First-principles data

α-cristobalite SiO2(101) with 4.9 single silanols per nm², C atom (in C7H11NZr; bonded to 3 H and N; one of 2 alike) of the adsorbed product of the step O-Zr(C5H5)(NMe2)2* + H → O-Zr(C5H5)(NMe2)* + HNMe2 (earlier: ZrCp(NMe2)3 binds at O-H and loses NMe2 as HNMe2), coverage 0.61 per nm² | PBEsol ΔSCF on r2SCAN+rVV10 geometries (remark: its lab check passed, but had no case like this; the product may have lower forms) | C 1s BE (vs. E_vac of the adsorbate-free surface, one-point calibration to experiment) 290.40 eV
bare (-111) surface of monoclinic HfO₂, Ru atom (bonded to 10 C) of intact adsorbed Ru(EtCp)2, coverage 0.76 per nm² | r2SCAN on r2SCAN+rVV10 geometries | ground-state QTAIM charge of Ru 0.59 e | Bader charge of Ru with the core hole (hole charge included) 0.36 e | core-hole-induced increase in the adsorbate's Bader electron count (overestimates CT) 0.10
bilayer heterostructure of H-MoSTe atop WSe₂ (stacking sequence AbA CaC, S-Mo-Te with S at the interface), sites lettered from the bottom, anions in capitals, strained to a common lattice | optB86b-vdW (remark: not checked against measurements) | potential step ΔV (upper minus lower vacuum) 1402.2 mV | ω_shear (rigid layers) 15.4 1/cm | layer-breathing mode (LBM) frequency for rigid layers 28.0 1/cm
wurtzite zinc oxide, F–N defect pair (F_O–N_O), charge +1, spin 1/2, about Cs symmetry, nucleus: F with 4 Zn at 2.15 to 2.24 Å, part of the defect, 3.21 Å from the atom with the most spin | HSE06 (remark: in a test radical the isotropic part was over 25% off the all-electron value) | principal fluorine-19 hyperfine coupling closest to zero -11.8 MHz | principal value of A(¹⁹F) with the second-largest magnitude -12.9 MHz | principal fluorine-19 hyperfine coupling of greatest magnitude -13.2 MHz | AFC^core(¹⁹F) 1.09 MHz
the gas-phase dissociation PH2(OMe)⁺ → PH2⁺ + OCH3 | ωB97M-V//ωB97X-D3(BJ) (remark: not checked against measurements) | energy change on dissociation at 0 K 4.15 eV
gas-phase reaction GeCl4 + H2S → GeCl3(SH) + HCl | PBE0-D3(BJ) (remark: not checked against measurements) | heat of reaction at 298 K (ΔH, negative if exothermic) 11.1 kJ mol⁻¹ | molar reaction entropy Δ_rS_m at 298 K and 1 bar 16 J/(mol K)
interface between Al- and Al₂-terminated θ-CuAl₂(110) slabs with 8.2 interfacial Cl atoms per nm², listed from the bottom up, close-packed rows parallel | r2SCAN + Landauer transport (remark: this method missed its lab check on sharp joins of pure metals; an idealized interface; tunneling, so only an order of magnitude) | RA 267 fΩ m² | mean reflection coefficient for electrons 99.6 % | Landauer G/A 0.003728 ×10¹⁵ S/m²
an adlayer of NH3 on Rh(111), 1.01 nm² cell | r2SCAN+rVV10//rev-vdW-DF2 (remark: at best metastable in rev-vdW-DF2; the slab's lower magnetic state isn't used) | average adsorption energy per adsorbate at a coverage of 7.9 nm⁻² (negative if bound) -0.64 eV